layered hexagonal ZnO doped with 8.33 cat% Cd, held flat, Zn<sub>44</sub>Cd<sub>4</sub>O<sub>48</sub> SQS supercell, one configuration, coherent with wurtzite (0001) at +3% biaxial strain; LDA (remark: the same calculation in HSE06 missed its lab check); computed VBM–CBM gap (counting any defect levels) 0.9 eV
non-polar orthorhombic (Pbcn) HfO2 with La on 12.5% of the cation sites and compensating vacancies on 3.12% of the O sites, clamped to the polar phase's (001) plane at -2% biaxial strain, in its own lowest orientation, one quasi-random Hf28La4O62 cell; HSE06 on r2SCAN+rVV10 geometries (remark: not checked against measurements); computed VBM–CBM gap (counting any defect levels) 5.1 eV
CaTiO<sub>3</sub> (perovskite, 8 f.u.) with 1 Ga-for-Ti and 1 Ta-for-Ti substitutions, lowest-energy configuration found, zero stress, space group P1; DD-PBE0 on r2SCAN+rVV10 geometries (remark: not checked against measurements); computed VBM–CBM gap 4.0 eV
Ca-doped wurtzite Zn<sub>0.67</sub>Mg<sub>0.33</sub>O with Ca on 16.7% of cation sites, zero external stress, random alloy modelled by one Zn<sub>24</sub>Mg<sub>16</sub>Ca<sub>8</sub>O<sub>48</sub> SQS; HSE06 (remark: this method missed its lab check); computed VBM–CBM gap (counting any defect levels) 3.6 eV
Gd-doped tetragonal (P42/nmc) ZrO<sub>2</sub> with Gd on 12.5% of cation sites and compensating vacancies on 3.12% of O sites, on a (001) polar-phase template at 0% epitaxial strain, in its own energetically favored orientation, one Zr<sub>28</sub>Gd<sub>4</sub>O<sub>62</sub> quasirandom configuration; r2SCAN+rVV10 (remark: not checked against measurements; the tetragonal cell is distorted, and is tetragonal only on average; 4f levels left out); computed VBM–CBM gap (counting any defect levels) 4.4 eV
wurtzite GaN with Li on 4.17% of the cation sites and Ti on 8.33% of the cation sites, stress-free, one quasi-random Ga42Ti4Li2N48 cell, lowest unconstrained path found for polarization reversal in 48 formula units; HSE06 on r2SCAN+rVV10 geometries; computed VBM–CBM gap (at the transition state) 3.0 eV
wurtzite GaN with Ca on 18.8% of the cation sites and compensating vacancies on 6.25% of the N sites, stress-free, one quasi-random Ga39Ca9N45 cell; HSE06 (remark: this method missed its lab check); computed VBM–CBM gap (counting any defect levels) 1.5 eV
tetragonal polymorph of Hf<sub>0.5</sub>Zr<sub>0.5</sub>O<sub>2</sub> (P42/nmc) with 6.25% of its cation sites taken by Sc and 6.25% by P, zero external stress, random alloy modelled by one Hf<sub>14</sub>Zr<sub>14</sub>Sc<sub>2</sub>P<sub>2</sub>O<sub>64</sub> SQS; r2SCAN+rVV10 (remark: not checked against measurements; the tetragonal cell is distorted, and is tetragonal only on average); computed VBM–CBM gap (counting any defect levels) 4.6 eV